Simulation summary

MoRh6Ir2 (C2/m) by DFT (r2SCAN) → mean atomic volume 14.0 Å3/atom
Na2NpMoO6 (P21/c) by DFT (r2SCAN) → conduction-band density-of-states effective mass 1.6 mₑ, effective density of states at the conduction band edge at 300 K 5e+19 per cm³, ΔE to next CB (same spin) 0.00 eV, effective mass of holes 3.9 mₑ, valence band DOS mass 6.1 mₑ, hole effective density of states (Nv) at 300 K 3.8e+20 per cm³
YSc2ZrN4 (R3m) by DFT (r2SCAN) → density of states at the Fermi energy 0.15 per eV per atom
C20H20Cu5N6O14 (P-1) by r²SCAN+rVV10 → elastic stiffness constant C24 -2.5 GPa, elastic stiffness constant C25 -2.1 GPa, elastic stiffness constant C26 7.9 GPa, elastic stiffness constant C34 1.0 GPa, elastic stiffness constant C35 0.3 GPa, elastic stiffness constant C36 0.1 GPa
Au3InGaSb (P21/m) by DFT (r2SCAN) → ε″ (interband, 3 eV) 9.4, ε″ (interband, 5 eV) 4.5
TaNiSi (P21/m) by DFT (r2SCAN) → electron occupation of the 5d subshell per tantalum atom 4.2, centre of gravity of the occupied Ta 5d states with respect to the Fermi energy -3.14 eV, electron occupation of the 3d subshell per nickel atom 8.8, centre of gravity of the occupied Ni 3d states with respect to the Fermi energy -2.82 eV, electron occupation of the 3p subshell per silicon atom 3.1, centre of gravity of the occupied Si 3p states with respect to the Fermi energy -4.51 eV
KCmMo2O8 (I-4) by DFT (r2SCAN) → magnitude of the Cm spin magnetic moment with spin-orbit coupling 6.37 Bohr magnetons
Ba3ScMo2O9 (Cm) by r²SCAN+U shifted to the HSE06 gap → calculated absorption onset relative to the band gap 0.32 eV, photon energy hν at the 10 per micron onset of direct absorption 1.78 eV, 589 nm absorption coefficient due to k-conserving transitions 29 per μm, ideal solar cell efficiency for a 0.5 μm thick absorber with direct absorption only 21.8 %